Calculated properties

## amorphous InGaZnO4 with a low mass density of 5.24 g cm⁻³, In atom (neighbours O at 2.12, 2.13, 2.14, 2.17 and 2.20 Å; nearest metal Zn at 3.12 Å; 5.33 Å from the defect) at an O vacancy (charge +1; the missing O was bonded to 1 Ga and 2 Zn; nearest metals Ga at 1.9 Å, Zn at 2.3 Å, Zn at 2.3 Å, Zn at 3.1 Å and In at 3.7 Å)
HSE06 on r2SCAN geometries results
remark: not checked against measurements; a learned potential made the glass; this method's Ga and In couplings were 30 to 70% too small in two measured radicals; the isotropic part lacks core polarization; this form is never the stable one in HSE06
A_iso(¹¹⁵In): 137 MHz
¹¹⁵In hyperfine interaction along the principal axis of weakest coupling: 135 MHz
intermediate-magnitude principal value of the ¹¹⁵In hyperfine tensor: 136 MHz
¹¹⁵In hyperfine interaction along the principal axis of strongest coupling: 141 MHz